We ran transition-state theory on r²SCAN+rVV10 (no better than guessing on published processes) on the initial uptake of (cyclopentadienyl)tris(dimethylamido)hafnium after the inhibitor 1,3-dimethylimidazol-2-ylidene (100 Pa; a layer with a one-molecule gap in each cell wherever it stays) on clean (111) surface of copper in comparison with amorphous HfO$_2$ bearing 6.7 OH per square nanometer (p$_{precursor}$ = 10 Pa) (remark: this method missed its lab check on sticking probabilities; first steps on ideal surfaces, not a film's selectivity; one patch of a glass that a learned potential made; this approach missed its lab check on selectivity; uptake on Cu(111) is rough) and found that its log10 of the ratio of the uptake rate on Cu(111) to that on HfO$_2$ at 150 °C is -13.7, its log10 of the ratio of the uptake rate on Cu(111) to that on HfO$_2$ at 250 °C is -12.3 and its log10 of the ratio of the uptake rate on Cu(111) to that on HfO$_2$ at 350 °C is -11.3.